Computed values

Crystal  Symmetry  System  Method  Remark  Result
V2GaC  P63/mmc  Y substituting for V, 6.25% Y  r2SCAN  -  N(E) within ~0.4 eV of E$_F$ 0.553 states/eV per atom
ZrNiGe2  P4/nmm  neutral Zr-on-Ni antisite, 32-atom cell  PBEsol  -  N(E) within ~0.4 eV of E$_F$ 0.534 states/eV per atom
copper nickel iridium sulfide CuNiIrS$_4$  Imma  neutral Ni$_\text{Ir}$ defect, 28-atom cell  SG4  -  N(E) within ~0.4 eV of E$_F$ 0.520 states/eV per atom
indium bismuth telluride In$_3$BiTe  P2$_1$/m  (010) surface, 4.7 Å film  PBEsol  doubtful  work function Φ 4.17 eV
B2 PdCu  Pm-3m  Si substituting for Cu, 6.25% Si  PBEsol  -  N(E) within ~0.4 eV of E$_F$ 0.643 states/eV per atom
MgCu$_2$SiSSe$_3$  Cm  (010) surface, 7.9 Å film  PBEsol+D3  doubtful: it includes the strain energy of another functional's geometry  surface formation energy 0.87 J m⁻²
ordered In$_{0.25}$Ga$_{0.5}$Al$_{0.25}$P  Amm2  neutral Al$_\text{In}$ defect (site 1 of 2), 32-atom cell, from the pure elements  PBEsol  -  E$_f$ -0.82 eV
Zr5Pt3  P-4m2  -  HSE06  -  N(E) within ~0.4 eV of E$_F$ 0.490 states/eV per atom